Compound & Symmetry & System & Functional & Remark & Result \\
\hline
Si$_{3}$H$_{8}$(ads) → SiH$_{3}$SiHSiH$_{3}$(ads) + H(ads) on Si-terminated IrSi(011), axes b < a < c, at an Si precoverage of 7.6 nm⁻² & - & surface cell area 1.57 nm² & harmonic transition-state theory on r2SCAN+rVV10//rev-vdW-DF2 & the same calculation in rev-vdW-DF2 missed its lab check on clean surfaces' barriers & log10 of the rate constant of the forward reaction in s⁻¹ at 200 °C 11.2; log10 of the rate constant of the forward reaction in s⁻¹ at 300 °C 11.3; log10 of the rate constant of the forward reaction in s⁻¹ at 400 °C 11.4; log10 of the backward rate constant in site⁻¹ s⁻¹ at 300 °C and unit coverages -0.2; reactive sticking coefficient at 300 °C (log10) -0.6 \\
Al(CH$_{3}$)Cl/NiAl(100) (Al-terminated) & - & - & optB88-vdW//rev-vdW-DF2 & the same calculation in rev-vdW-DF2 missed its lab check & formation energy ΔE$_{f}$ with respect to solid aluminum and gaseous CH$_{4}$, HCl and H$_{2}$ -2.26 eV \\
adsorbate-free AlN(10$\bar{1}$0) & - & ordered monolayer of the phosphonic acid C12H24F3O3P (R-PO(OH)2 → RPO3H* + H*, R = 12,12,12-trifluorododecyl, H* on a surface anion) & r2SCAN+rVV10 on rev-vdW-DF2 geometries & not checked against measurements; a small difference, which magnifies errors; at one density or more, protons moved, so the layer isn't quite the equation's product; at one density or more, the molecules pull a cation off the surface, and may etch it & grafting energy per additional molecule between grafting densities of 3.24 and 4.32 nm⁻² (negative = favourable) -4.3 eV \\
bare monoclinic ZrO2(001) & - & etch step *OH + *OH → *O + H2O(g) (H2O forming from OH and a neighbouring OH; once the site has reacted with 2 HF), 1.07 nm² cell & transition-state theory on r2SCAN+rVV10 & not checked against measurements; the initial surface may have a lower form; the products lie above the transition state; the surface is metastable, as it has a lower form & common logarithm of the barrier-crossing rate coefficient in s⁻¹ at 25 °C -4.8; common logarithm of the barrier-crossing rate coefficient in s⁻¹ at 250 °C 2.9; common logarithm of the barrier-crossing rate coefficient in s⁻¹ at 600 °C 7.0 \\
SiH$_{3}$SiH$_{2}$ on Ru/Si-terminated RuSi(110) (CsCl type) with 7.2 Cl/nm² precoverage & - & surface cell area 0.97 nm² & rev-vdW-DF2 & the surface itself rearranges; an adsorbate has partly split & net Bader charge of the adsorbate 0.68 e; change in work function due to adsorption -0.21 eV; largest harmonic frequency of the adsorbed species 2179 cm^-1 \\
monoclinic hafnium(IV) oxide & - & Zr$_{\mathrm{Hf}}$-Mg$_{\mathrm{Hf}}$ complex, charge -1, spin 1/2, about C1 symmetry, nucleus: O with 2 Hf at 2.16 to 2.23 Å and 1 Mg at 2.17 Å, with the most spin & r2SCAN on HSE06 geometries & this charge is never the stable one; in a test radical the isotropic part was over 25% off the all-electron value & a$_{iso}$(¹⁷O) -89.4 MHz; axial component of the ¹⁷O hyperfine tensor, (A∥ − A$_{iso}$)/2 -115 MHz \\
alpha-Al2O3 & R-3c & interstitial Fe, charge +3, 1 unpaired electron, no free-carrier scattering, 1e20 defects/cm³ & r2SCAN + T-matrix and Boltzmann transport & this method missed its lab check on dopants that give free carriers; the defect's scattering is probably a little low; leaves out scattering by the defect's spin or reorientation & mean phonon-defect scattering rate τ⁻¹ at 2 THz from the force-constant perturbation V$_{K}$ alone 2.2 ns⁻¹; mean phonon-defect scattering rate τ⁻¹ at 3 THz from the force-constant perturbation V$_{K}$ alone 11 ns⁻¹; mean phonon-defect scattering rate τ⁻¹ at 4 THz from the force-constant perturbation V$_{K}$ alone 36 ns⁻¹; mean phonon-defect scattering rate τ⁻¹ at 6 THz from the force-constant perturbation V$_{K}$ alone 210 ns⁻¹; mean phonon-defect scattering rate τ⁻¹ at 8 THz from the force-constant perturbation V$_{K}$ alone 230 ns⁻¹; mean phonon-defect scattering rate τ⁻¹ at 12 THz from the force-constant perturbation V$_{K}$ alone 240 ns⁻¹ \\
CoCl$_{2}$ + Si$_{2}$H$_{6}$ → Co(SiH$_{3}$)Cl + SiH$_{3}$Cl (silylation, gas phase) & - & - & transition-state theory with Eckart tunneling on r2SCAN-D4//ωB97X-D3(BJ) & not checked against measurements & base-10 logarithm of the limiting high-pressure rate constant k$_{∞}$ in cm³ molecule⁻¹ s⁻¹ at 100 °C -19.9; base-10 logarithm of the limiting high-pressure rate constant k$_{∞}$ in cm³ molecule⁻¹ s⁻¹ at 200 °C -18.5; base-10 logarithm of the limiting high-pressure rate constant k$_{∞}$ in cm³ molecule⁻¹ s⁻¹ at 300 °C -17.6; base-10 logarithm of the limiting high-pressure rate constant k$_{∞}$ in cm³ molecule⁻¹ s⁻¹ at 400 °C -16.9 \\
fluorinated rutile SnO2(110), with 9.3 F per nm² & - & reaction Sn* + 4 F* + 3 HBr(g) → Sn vacancy + SnFBr3(g) + 3 HF(g) at a top Sn atom (originally bonded to 5 O and 1 F), 1.29 nm² cell & ωB97M-V//r2SCAN+rVV10 & r2SCAN+rVV10 missed its lab check on which materials etch; sensitive to the slab's thickness & ΔE$_{rxn}$ per atom removed (overall reaction) 4.25 eV \\
the reaction CoH(PF3)2* → Co(PF3)2* + H* on Co/Si-terminated CoSi2(110) & - & - & harmonic transition-state theory on RPBE//rev-vdW-DF2 & - & log10 of the rate constant of the forward reaction in s⁻¹ at 200 °C 9.8; log10 of the rate constant of the forward reaction in s⁻¹ at 300 °C 10.4; log10 of the rate constant of the forward reaction in s⁻¹ at 400 °C 10.9; log10 of the backward rate constant in site⁻¹ s⁻¹ at 300 °C and unit coverages 11.3 \\
cubic aluminium arsenide & F$\bar{4}$3m & biaxial tension, ε$_{xx}$ = ε$_{yy}$, σ$_{zz}$ = 0, z ⊥ (110) & r2SCAN & - & change in volume when biaxially strained by 0.8% 1.2 %; change in volume when biaxially strained by 2% 3.0 %; change in volume when biaxially strained by 4% 6.1 %; change in volume when biaxially strained by 6% 9.5 %; change in volume when biaxially strained by 8% 13.1 %; change in volume when biaxially strained by 10% 16.8 % \\
reaction MoCp(CO)2(NO)* → Mo(CO)2(NO)* + (Cp)* on Mo(110) precovered with 6.8 O per nm² & - & surface cell area 1.75 nm² & harmonic transition-state theory on r2SCAN+rVV10//rev-vdW-DF2 & the same calculation in rev-vdW-DF2 missed its lab check on clean surfaces' barriers; an adsorbed state may be short-lived; DFT didn't follow the whole path; the saddle is mainly another motion than the bond's breaking; may be too fast, as any rise to the separated fragments isn't counted & log10 of the rate constant of the forward reaction in s⁻¹ at 200 °C -24.1; log10 of the rate constant of the forward reaction in s⁻¹ at 300 °C -17.5; log10 of the rate constant of the forward reaction in s⁻¹ at 400 °C -12.8 \\
a regular Hf-O bond near the interface of amorphous HfO2 on monolayer MoS2 & - & 2.1 Å into the amorphous HfO2 from interface 1, total charge 0, reaction: Hf-O + HF → Hf-F + H-O & HISS & one path at one site in one model; a doubtful saddle; no saddle lies above both ends; not checked against measurements & activation energy of the reverse reaction 1.41 eV \\
the aqueous cleavage of the Sn-O bond of Sn(OH)3-OSn(OH)3 (a cluster model of SnO2) by H3PO4 & - & no further explicit waters, etchant at 1 mol/L, a path on which the metal first binds the new group & PBE0-D3(BJ)/SMD//B3LYP-D4 & this method missed its lab check; the metal has fewer neighbors than in many solids, so may react far more easily than its film; the metal may hold too few waters; ωB97M-V's barriers on metals are below measured ones; forms with a further bridge, which can be much lower, were left out & largest free energy barrier at 25 °C measured from the reactants or any preceding minimum 44.4 kJ/mol; log10 of the Eyring rate constant per bond (s⁻¹) at 25 °C and 1 M etchant 5.0 \\
Be-substituted wurtzite ZnO (8.33% cation-site substitution) & - & (0001) film, in-plane biaxial strain +3%, a single quasi-random Zn$_{44}$Be$_{4}$O$_{48}$ configuration & PBEsol & the same calculation in r2SCAN+rVV10 missed its lab check & basal-plane high-frequency permittivity ε$_{∞}$,11, 3 ∥ c 4.92; ε$_{∞}$,∥ 4.91 \\
α-cristobalite SiO$_{2}$(101) slab bearing 4.9 single silanols (≡Si-OH) per square nanometer of surface & - & gain peak (mostly the O-H stretch of weakly hydrogen-bonded OH bonded to Si) in the infrared difference spectrum (after less before, reacting groups only, field normal to the surface, 20 cm-1 line width) of the step O-SiMe3* + AlMe3 → O-AlMe2* + SiMe4 (earlier: SiMe3(NMe2) binds at O-H and loses NMe2 as HNMe2), cell area 1.6 nm² & r2SCAN+rVV10 & such values missed their lab check in r2SCAN+rVV10; the product may have lower forms & harmonic frequency ω 3724 cm^-1 \\
layered hexagonal (held flat) GaN with Mg on 12.5% of the cation sites and Mo on 4.17% of the cation sites & - & stress-free, one quasi-random Ga40Mg6Mo2N48 cell & r2SCAN+rVV10 & the same calculation in HSE06 missed its lab check & theoretical energy gap (counting any defect levels) 1.1 eV \\
amorphous gallium-zinc oxide (1:2 Ga:Zn) & - & Zn atom (bonded to 4 O; 3.32 Å from the defect) at an O vacancy holding one H (charge -1; as H on metal; the missing O was bonded to 1 Ga and 2 Zn; nearest metals Zn at 1.4 Å, Ga at 1.6 Å, Zn at 2.3 Å, Zn at 3.2 Å and Zn at 3.3 Å) & LAK on r2SCAN geometries & such values missed their lab check; a learned potential made the glass; metals trap two of the electrons, and in HSE06 such forms are almost never as stable as charge +1; the sign means little, as η is near 1 & QCC C_Q for Zn-67 -18.4 MHz \\
a 6-atom Nb cluster on Ir(111) & - & lowest form found, unreacted with the surface & RPBE & the same calculation in r2SCAN+rVV10 missed its lab check & per-atom dissociation energy of the supported cluster into isolated adatoms -0.32 eV; E$_{detach}$ (one atom to an isolated adatom) -0.30 eV; energy per atom relative to the bulk metal 0.13 eV; mean adsorption energy per atom relative to free atoms (positive = exothermic) 6.25 eV; dissociation energy into adsorbed 4-atom and 2-atom clusters -0.05 eV; dissociation energy into adsorbed 3-atom and 3-atom clusters 0.02 eV \\
non-crystalline InGaZnO$_{4}$ with an adsorbate-free surface & - & reaction SiCl4 → SiCl3* + Cl* (dissociative adsorption), 1.16 nm² supercell & r2SCAN+rVV10 & one patch of a glass that a learned potential made & energy of the slab's highest occupied state with respect to vacuum prior to reaction -7.24 eV; vacuum-aligned lowest empty level of the slab before the surface reaction -5.32 eV; product-state change in the outward cell dipole, referenced to the surface before the step 0.01 e Å \\
adsorbate-free β-Si$_{3}$N$_{4}$(0001) & - & surface Si atom (bonded to 3 N, and to N of the adsorbate; 0.3 Å below the adsorbate-free surface's top heavy atom) beside intact adsorbed N2H4, coverage = 0.67/nm2 & r2SCAN on r2SCAN+rVV10 geometries & the surface is metastable, as it has a lower form & ground-state q$_{Bader}$(Si) 3.04 e; net Bader charge of the core-ionized silicon atom, core-hole charge included 2.95 e \\
Be-substituted wurtzite ZnO (25% cation-site substitution) & - & (0001) film, in-plane biaxial strain -3%, a single quasi-random Zn$_{36}$Be$_{12}$O$_{48}$ configuration, best (lowest) unconstrained path found for reversing P in 48 f.u. & PBEsol & not checked against measurements & ferroelectric switching energy barrier 44.0 meV per formula unit \\
vacant N site near the interface of SiO$_{2}$ on both polar faces of Al$_{0.25}$Ga$_{0.75}$N & - & 5.9 Å deep in Al$_{0.25}$Ga$_{0.75}$N from interface 2, the N-polar (000$\bar{1}$) face of Al$_{0.25}$Ga$_{0.75}$N in contact with SiO$_{2}$, coordinated by 2 Al and 2 Ga & HSE06 & one site in one model; shallow levels aren't counted & thermodynamically stable charge state for E$_{F}$ at the Al$_{0.25}$Ga$_{0.75}$N valence band maximum 3 e; stable defect charge state at E$_{F}$ = E$_{C}$ of Al$_{0.25}$Ga$_{0.75}$N -1 e \\
the second transition state in the aqueous cleavage of the B-O bond of B(OH)F-OSi(OH)3 (a cluster model of borosilicate glass) by H2PO4⁻ & - & 3 further explicit waters, etchant at 1 mol/L, associative path; at this point: B-O breaks and H transfer & ωB97M-V/SMD//B3LYP-D4 & - & Wiberg bond order between the central B and the leaving O 0.22; IAO charge on the central B atom 1.00 e; IAO charge on the leaving O -0.86 e \\